Computed values

gas-phase ligand exchange between BHCl₂ and SiH₄ to form BH₂Cl and SiH₃Cl by ωB97M-V//ωB97X-D3(BJ) → transmission coefficient κ (Eckart tunneling, highest TS, 100 °C) 1.1, transmission coefficient κ (Eckart tunneling, highest TS, 200 °C) 1, transmission coefficient κ (Eckart tunneling, highest TS, 300 °C) 1, transmission coefficient κ (Eckart tunneling, highest TS, 400 °C) 1
gas-phase abstraction reaction between Rh(Me-amd)(CO)₂ and chlorine atoms producing Rh(CH₃NC(CH₂)NCH₃)(CO)₂ plus HCl, Me-amd: N,N'-dimethylacetamidinate by ωB97M-V//ωB97X-D3(BJ) → transmission coefficient κ (Eckart tunneling, highest TS, 100 °C) 1, transmission coefficient κ (Eckart tunneling, highest TS, 200 °C) 1, transmission coefficient κ (Eckart tunneling, highest TS, 300 °C) 1, transmission coefficient κ (Eckart tunneling, highest TS, 400 °C) 1